Zn4CdS2Te3 (Cm, monoclinic) by DFT-HSE06 → average distance d_avg from Cd to the 4 nearest atoms 2.638 Å, average distance d_avg from Zn to the 4 nearest atoms 2.564 Å
VAu4 (I4/mmm), -3% biaxial strain in the (001) plane by DFT-PBEsol → lowest Γ-point phonon frequency excluding acoustic modes (imaginary reported as negative) 35.09 cm-1
Ca2GaNbO6 (I4/m, tetragonal) by DFT-HSE06 → computed direct band gap 5.346 eV
PbSi3C3Sn (Pm, monoclinic), +2% biaxial strain in the (001) plane, other dimensions held by DFT-PBEsol → lowest Γ-point phonon frequency excluding acoustic modes (imaginary reported as negative) 66.62 cm-1
Heusler MnFe2Si, +1.6% biaxial strain in the (110) plane, other dimensions held by PBEsol+DMFT → highest long-lived on-site d-electron moment in the paramagnetic (PM) phase 2.727 μB, instantaneous d-shell moment (maximum over sites) 3.060 μB
Ba2CaSb2 (P-3m1, trigonal) by DFT-PBEsol → lowest Γ-point phonon frequency excluding acoustic modes (imaginary reported as negative) 56.16 cm-1
In2Ga5P4As3 (Cm) by DFT-HSE06 → heat of formation -0.43 eV/atom
CuInBi (P63mc, hexagonal) by DFT-HSE06 → computed bandgap 0.00 eV